First-principles data

Within HSE06, Cr incorporated on the Pt sublattice in Sn$_{3}$PtS$_{7}$Te in R3m, rhombohedral (substitution level 1/4) is found to have a calculated largest energy gap near the Fermi level of 0.717 eV, a calculated E$_{gap}$ (HOMO-LUMO) of 0.000 eV, a total spin moment m$_{s}$ of the cell of 2 μ_B and a maximum site-projected spin moment of 2.980 μ_B.
The (110) surface of tetragonal GeP in I4mm, tetragonal (10.0 Å slab) was studied in BEEF-vdW (remark: doubtful: it includes the strain energy of another functional's geometry), where its specific surface energy equals 0.53 J/m².
The (100) surface of SrScPt$_{2}$Zn in I$\bar{4}$m2, tetragonal (4.2 Å slab) was studied in PBEsol (remark: doubtful), where its N(E) within ~0.2 eV of E$_{F}$ equals 0.792 states/eV per atom.
Within r2SCAN+rVV10, a sheet of HfZr2S3Se3 in R3 (1 layer) (remark: doubtful) is found to have a valence band maximum below the vacuum level of 6.21 eV.
Within LDA, the (110) surface of ZrAg4 in I4/m (9.2 Å film) is found to have a N(E) within ~0.2 eV of E$_{F}$ of 0.610 states/eV per atom.
A neutral S-on-Se antisite in TiMo3S6Se2 in Pmm2 (24-atom cell, from the pure elements) was studied in rVV10, where its defect formation energy equals -0.54 eV.
The (001) surface of Sc$_{3}$Se$_{2}$S$_{2}$ in C2/m, monoclinic (6.4 Å slab) was studied in PET-OMAD-S (machine-learned potential), where its specific surface energy equals 0.52 J/m².
Within LDA, a neutral S interstitial in MgHgS$_{2}$ in I$\bar{4}$2d, tetragonal (40-atom host supercell, chemical potentials taken from the elemental phases) is found to have a defect formation energy of 1.03 eV.